Simulation summary

* wurtzite Zn0.67Mg0.33O(0001) film sandwiched between two Al(111) electrodes under short-circuit boundary conditions, 8 cation planes thick, ordered alloy with zigzag chains of the rarer cation, fcc Al strained to fit the film, single domain: PBEsol on r²SCAN+rVV10 geometries (remark: the same calculation in r2SCAN+rVV10 missed its lab check; an electrode reconstructed; an interface reacted; carriers spilled into the film in r2SCAN+rVV10, so barriers and fields reflect a pinned band edge, not the interface; includes any change in the interface's bonding) change in the electron barrier on polarization switching (pointing away from the electrode minus toward it) 0.05 eV
* polar o-phase (Pca21) ZrO2 (111) layer between two grounded Al (111) contacts, 6-cation-layer monodomain film, abrupt interfaces, face-centered cubic aluminum strained to match, cubic fluorite as the polarization reference: PBEsol on r²SCAN+rVV10 geometries (remark: the same calculation in r2SCAN+rVV10 missed its lab check; includes any change in the interface's bonding) change in the electron barrier on polarization switching (pointing away from the electrode minus toward it) -0.11 eV
* a shorted capacitor of polar (Pca21) HfO2 (001) between Si-ended CoSi2(001) electrodes, 8 cation planes thick, fluorite-type CoSi2 strained to fit the film, abrupt single-domain model, polarization counted from cubic fluorite: PBEsol on r²SCAN+rVV10 geometries (remark: the same calculation in r2SCAN+rVV10 missed its lab check; the electrode is strained by up to 5.6%; includes any change in the interface's bonding) change in the electron barrier on polarization switching (pointing away from the electrode minus toward it) 0.08 eV
* wurtzite-type AlN(0001) capacitor with Nb-terminated NbN(111) electrodes at zero bias, single-domain film of 8 cation layers, sharp interfaces, rocksalt NbN electrodes strained to the film lattice: PBEsol with a finer k-mesh on r²SCAN+rVV10 geometries (remark: the same calculation in r2SCAN+rVV10 missed its lab check; an electrode reconstructed; includes any change in the interface's bonding) change in the electron barrier on polarization switching (pointing away from the electrode minus toward it) 0.49 eV
* wurtzite-type GaN(0001) capacitor with O-terminated RuO2(101) electrodes at zero bias, monodomain film of 8 cation layers, rutile RuO2 electrodes strained to the film lattice: PBEsol with a finer k-mesh on r²SCAN+rVV10 geometries (remark: the same calculation in r2SCAN+rVV10 missed its lab check; the electrode is strained by up to 5.2%; an electrode reconstructed; an interface reacted; includes any change in the interface's bonding) change in the electron barrier on polarization switching (pointing away from the electrode minus toward it) 0.71 eV
* FE KNbO3 (tetragonal, P4mm, (001) orientation) between the Ni-terminated faces of two NiAl(001) electrodes shorted together, 17 cation-containing layers, NbO2 facing the electrodes, NiAl of CsCl type strained into registry with the film, atomically abrupt, monodomain: r²SCAN+rVV10 (remark: this method missed its lab check; sensitive to the k-mesh; carriers spilled into the film in r2SCAN+rVV10, so barriers and fields reflect a pinned band edge, not the interface; includes any change in the interface's bonding) change in the electron barrier on polarization switching (pointing away from the electrode minus toward it) 0.40 eV, change in the electron barrier on polarization switching (pointing away from the electrode minus toward it, scaled to a thick film) 0.50 eV, effective screening length 0.059 Å
* wurtzite-type Al0.75Y0.25N(0001) capacitor with Si-terminated NiSi2(111) electrodes at zero bias, 8 cation planes thick, ordered alloy with zigzag chains of the rarer cation, fluorite-type NiSi2 strained to fit the film, abrupt single-domain model: LDA on r²SCAN+rVV10 geometries (remark: the same calculation in r2SCAN+rVV10 missed its lab check; includes any change in the interface's bonding) change in the electron barrier on polarization switching (pointing away from the electrode minus toward it) 0.32 eV
* wurtzite-type Zn0.67Mg0.33O(0001) capacitor with Ti-terminated TiN(111) electrodes at zero bias, 8 cation planes across the film, ordered cation sublattice with zigzag chains of the minority species, film's in-plane lattice imposed on NaCl-type TiN, no domain walls: LDA on r²SCAN+rVV10 geometries (remark: the same calculation in r2SCAN+rVV10 missed its lab check; the electrode is strained by up to 6.1%; an interface reacted; carriers spilled into the film in r2SCAN+rVV10, so barriers and fields reflect a pinned band edge, not the interface; includes any change in the interface's bonding) change in the electron barrier on polarization switching (pointing away from the electrode minus toward it) -1.22 eV
* wurtzite AlN(0001) film sandwiched between two Al(111) electrodes under short-circuit boundary conditions, monodomain ferroelectric 8 cation layers thick, fcc Al constrained to its in-plane lattice, abrupt interfaces: LDA on r²SCAN+rVV10 geometries (remark: the same calculation in r2SCAN+rVV10 missed its lab check; an electrode reconstructed; includes any change in the interface's bonding) change in the electron barrier on polarization switching (pointing away from the electrode minus toward it) -0.06 eV
* ferroelectric orthorhombic (Pca2_1) Hf0.5Zr0.5O2(001) sandwiched between TiN(110) electrodes under short-circuit conditions, abrupt monodomain MFM stack, ordered alloy of 8 cation layers, rs-TiN strained to the ferroelectric's lattice, P with respect to cubic fluorite: PBEsol on r²SCAN+rVV10 geometries (remark: the same calculation in r2SCAN+rVV10 missed its lab check; includes any change in the interface's bonding) change in the electron barrier on polarization switching (pointing away from the electrode minus toward it) 1.04 eV
* a shorted capacitor of polar (Pca21) Hf0.5Zr0.5O2 (001) between W(110) electrodes, 8 cation planes thick, ordered alloy, bcc W strained to fit the film, abrupt single-domain model, polarization counted from cubic fluorite, with 1/2 O removed for each outermost cation at its top interface, at the bottom electrode: PBEsol on r²SCAN+rVV10 geometries (remark: the same calculation in r2SCAN+rVV10 missed its lab check; includes any change in the interface's bonding) change in the electron barrier on polarization switching (pointing away from the electrode minus toward it) -0.34 eV
* wurtzite-type ZnO(0001) capacitor with N-terminated NbN(111) electrodes at zero bias, single-domain film of 8 cation layers, sharp interfaces, rocksalt NbN electrodes strained to the film lattice: r²SCAN+rVV10 (remark: this method missed its lab check; an electrode reconstructed; sensitive to the k-mesh; carriers spilled into the film in r2SCAN+rVV10, so barriers and fields reflect a pinned band edge, not the interface; includes any change in the interface's bonding) change in the electron barrier on polarization switching (pointing away from the electrode minus toward it) -0.55 eV, change in the electron barrier on polarization switching (pointing away from the electrode minus toward it, scaled to a thick film) -0.54 eV, effective screening length -0.028 Å
* (0001)-oriented wurtzite-type Al0.75Sc0.25N between Zr(0001) electrodes at zero bias, 8 cation layers thick, ordered alloy with zigzag minority-cation chains, hcp Zr strained to match the film, single domain: PBEsol with a finer k-mesh on r²SCAN+rVV10 geometries (remark: the same calculation in r2SCAN+rVV10 missed its lab check; an interface reacted; includes any change in the interface's bonding) change in the electron barrier on polarization switching (pointing away from the electrode minus toward it) -0.82 eV
* a shorted capacitor of wurtzite AlN (0001) between Pd(110) electrodes, 8 cation planes thick, fcc Pd strained to fit the film, abrupt single-domain model: spin-polarized r²SCAN+rVV10 on geometries relaxed without spin (remark: the same calculation in r2SCAN+rVV10 missed its lab check; includes any change in the interface's bonding) change in the electron barrier on polarization switching (pointing away from the electrode minus toward it) 0.89 eV
* a shorted capacitor of wurtzite Al0.67Sc0.33N (0001) on Pt(111) and under Al(111), 8 cation planes thick, ordered alloy with zigzag chains of the rarer cation, fcc Pt and fcc Al strained to fit the film, abrupt single-domain model, at the bottom electrode: TASK on r²SCAN+rVV10 geometries (remark: the same calculation in r2SCAN+rVV10 missed its lab check; an electrode reconstructed; includes any change in the interface's bonding) change in the electron barrier on polarization switching (pointing away from the electrode minus toward it) -0.54 eV
* ferroelectric Pca2_1 ZrO2(001) film sandwiched between Mo(110) electrodes under short-circuit conditions, abrupt single-domain model, 8 cation planes across the film, bcc Mo lattice-matched to the film by strain, cubic fluorite as the polarization reference: RPBE on r²SCAN+rVV10 geometries (remark: the same calculation in r2SCAN+rVV10 missed its lab check; includes any change in the interface's bonding) change in the electron barrier on polarization switching (pointing away from the electrode minus toward it) 0.19 eV
* shorted capacitor of wurtzite Al0.67Sc0.33N (0001) on Ti-ended TiN(111) and under Al(111), 8 cation planes thick, ordered alloy with zigzag chains of the rarer cation, rock-salt TiN and fcc Al strained to fit the film, abrupt single-domain model, at the bottom electrode: r²SCAN+rVV10 (remark: this method missed its lab check; the bottom electrode is strained by up to 5.6%; an electrode reconstructed; includes any change in the interface's bonding) change in the electron barrier on polarization switching (pointing away from the electrode minus toward it) -1.20 eV, change in the electron barrier on polarization switching (pointing away from the electrode minus toward it, scaled to a thick film) -1.15 eV, effective screening length -0.048 Å
* wurtzite GaN(0001) film sandwiched between two Ni(111) electrodes under short-circuit boundary conditions, monodomain ferroelectric 8 cation layers thick, fcc Ni constrained to its in-plane lattice, abrupt interfaces: PBEsol with a finer k-mesh on r²SCAN+rVV10 geometries (remark: the same calculation in r2SCAN+rVV10 missed its lab check; includes any change in the interface's bonding) change in the electron barrier on polarization switching (pointing away from the electrode minus toward it) -0.49 eV
* wurtzite Al0.67Sc0.33N(0001) film sandwiched between two Pt(111) electrodes under short-circuit boundary conditions, 8 cation planes thick, ordered alloy with zigzag chains of the rarer cation, fcc Pt strained to fit the film, abrupt single-domain model, with 1/3 H added for each outermost cation at its top interface, at the top electrode: r²SCAN+rVV10 (remark: this method missed its lab check; includes any change in the interface's bonding) change in the electron barrier on polarization switching (pointing away from the electrode minus toward it) -0.15 eV, change in the electron barrier on polarization switching (pointing away from the electrode minus toward it, scaled to a thick film) -0.14 eV, effective screening length -0.006 Å
* MFM capacitor at 0 V (ferroelectric: tetragonal P4mm KNbO3 (001), both electrodes: Rh (001)), 17 cation planes thick, ending in NbO2, fcc Rh strained to fit the film, abrupt single-domain model: r²SCAN+rVV10 (remark: this method missed its lab check; sensitive to the k-mesh; carriers spilled into the film in r2SCAN+rVV10, so barriers and fields reflect a pinned band edge, not the interface; includes any change in the interface's bonding) change in the electron barrier on polarization switching (pointing away from the electrode minus toward it) 0.66 eV, change in the electron barrier on polarization switching (pointing away from the electrode minus toward it, scaled to a thick film) 0.90 eV, effective screening length 0.106 Å
* wurtzite-type Al0.67Sc0.33N(0001) capacitor with Si-terminated NiSi2(111) electrodes at zero bias, 8 cation planes thick, ordered alloy with zigzag chains of the rarer cation, fluorite-type NiSi2 strained to fit the film, abrupt single-domain model: RPBE on r²SCAN+rVV10 geometries (remark: the same calculation in r2SCAN+rVV10 missed its lab check; includes any change in the interface's bonding) change in the electron barrier on polarization switching (pointing away from the electrode minus toward it) -0.10 eV
* MFM capacitor at 0 V (ferroelectric: tetragonal P4mm PbZr0.5Ti0.5O3 (001), both electrodes: Cu (001)), 17 cation planes thick, ending in PbO, ordered alloy, fcc Cu strained to fit the film, single domain: LDA on r²SCAN+rVV10 geometries (remark: the same calculation in r2SCAN+rVV10 missed its lab check; an interface reacted; includes any change in the interface's bonding) change in the electron barrier on polarization switching (pointing away from the electrode minus toward it) 0.15 eV
* short-circuited LaNiO3(001)/ZrO2(001)/LaNiO3(001) capacitor with a polar Pca2_1 film and LaO-terminated electrodes, 8 cation planes thick, cubic perovskite LaNiO3 strained to fit the film, abrupt single-domain model, polarization counted from cubic fluorite: r²SCAN+rVV10 (remark: this method missed its lab check; the electrode is strained by up to 5.7%; an electrode reconstructed; includes any change in the interface's bonding) change in the electron barrier on polarization switching (pointing away from the electrode minus toward it) 0.31 eV, change in the electron barrier on polarization switching (pointing away from the electrode minus toward it, scaled to a thick film) 0.34 eV, effective screening length 0.028 Å
* (0001)-oriented wurtzite-type AlN between Ru(0001) electrodes at zero bias, 6 cation planes thick, hcp Ru strained to fit the film, abrupt single-domain model: r²SCAN+rVV10 (remark: this method missed its lab check; the film is so thin that its interfaces distort its middle; sensitive to the k-mesh; includes any change in the interface's bonding) change in the electron barrier on polarization switching (pointing away from the electrode minus toward it) -0.15 eV, change in the electron barrier on polarization switching (pointing away from the electrode minus toward it, scaled to a thick film) -0.15 eV, effective screening length -0.005 Å